DFT results

## bare Mo(110) vs. the (0001) face of β-Si₃N₄ with 6.0 OH and 6.0 NH per nm², initial uptake of MoCl5 after the inhibitor pyridine (100 Pa; a layer with a one-molecule gap in each cell wherever it stays), P_prec = 10 Pa
transition-state theory on r²SCAN+rVV10 (no better than guessing on published processes) results
remark: this method missed its lab check on sticking probabilities; first steps on ideal surfaces, not a film's selectivity; the slab has a lower form; this approach missed its lab check on selectivity; uptake on Mo(110) may be too high; uptake on hydroxylated Si3N4 may be too high
lg of the uptake rate on Mo(110) relative to that on hydroxylated Si₃N₄, at 400 °C: 4.8
lg of the uptake rate on Mo(110) relative to that on hydroxylated Si₃N₄, at 550 °C: 4.6